amorphous SiO2 surface with an OH density of 4.1 nm⁻², reaction [C2H3O2]* + Ru(dmbd)(CO)3 → [C2H3O2]Ru(dmbd)(CO)2* + CO (Ru(dmbd)(CO)3 = tricarbonyl(2,3-dimethylbutadiene)ruthenium) at a full inhibitor layer of acetic acid (bound by AcOH + OH* → C2H3O2* + H2O; 3.4 per nm²), at a gas pressure of 10 Pa, in a 1.45 nm² simulation cell; transition-state theory on r²SCAN+rVV10 (remark: not checked against measurements; one patch of a glass that a learned potential made; the slab has a lower form; with estimated vibrations); Ea for desorption of the gaseous product (Arrhenius, 250 °C) 0.15 eV; log₁₀ of the Arrhenius prefactor for desorption of the gaseous reaction product, in s⁻¹, at 250 °C 12.6; log10 of the rate coefficient for desorption of the gaseous product in s⁻¹ at 250 °C 11.2
amorphous Si3N4 surface with 4.3 NH2 nm⁻² and 4.3 NH nm⁻², reaction C5H9O2* + H* → tBuCOOH at a full inhibitor layer of pivalic acid (bound by tBuCOOH + NH2* → C5H9O2* + NH3; 3.4 per nm²), 1.16 nm² surface unit cell; transition-state theory on ωB97M-V//r²SCAN+rVV10 (remark: r2SCAN+rVV10 missed its lab check on layers' densities and losses; its edge-sharing tetrahedra may be unusually reactive; one patch of a glass that a learned potential made; the slab has a lower form); Ea for desorption of the gaseous product (Arrhenius, 250 °C) 2.29 eV; log10 of the rate coefficient for desorption of the gaseous product in s⁻¹ at 250 °C -2.6
hydroxylated monoclinic ZrO2 (-111) surface with a bridging OH density of 4.5 nm⁻², reaction O-H* + Si(nPr)(OMe)3 → O-Si(nPr)(OMe)2* + MeOH (Si(nPr)(OMe)3 = trimethoxy(propyl)silane), at a gas pressure of 10 Pa, in a 1.33 nm² simulation cell; transition-state theory on rev-vdW-DF2//r²SCAN+rVV10 (remark: not checked against measurements); Ea for desorption of the gaseous product (Arrhenius, 250 °C) 0.74 eV; log10 of the rate coefficient for desorption of the gaseous product in s⁻¹ at 250 °C 9.6
amorphous Al2O3 with 7.2 OH per nm², reaction [C2H3O2]* + Mo(cht)(CO)3 → [C2H3O2]Mo(cht)(CO)2* + CO (Mo(cht)(CO)3 = tricarbonyl(cycloheptatriene)molybdenum) at a full inhibitor layer of acetic acid (bound by AcOH + OH* → C2H3O2* + H2O; 5.4 per nm²), 1.11 nm² cell, gas at 10 Pa; transition-state theory on r²SCAN+rVV10 (remark: not checked against measurements; one patch of a glass that a learned potential made; the reference layer relaxed to a lower form; the slab has a lower form; with estimated vibrations); Ea for desorption of the gaseous product (Arrhenius, 250 °C) 0.23 eV; log₁₀ of the Arrhenius prefactor for desorption of the gaseous reaction product, in s⁻¹, at 250 °C 14.3; log10 of the rate coefficient for desorption of the gaseous product in s⁻¹ at 250 °C 12.1